We ran MS2 on monoclinic Mo<sub>3</sub>TiAs<sub>8</sub> [#6] (remark: doubtful: it includes the strain energy of another functional's geometry) and found that its formation energy is -0.28 eV per atom.

When trigonal GaSrSiH [#156] ((10-10) in-plane biaxial strain of +1.2%) is calculated with SOGGA, the lowest Γ-point phonon frequency excluding acoustic modes (imaginary reported as negative) is 130.3 cm^-1.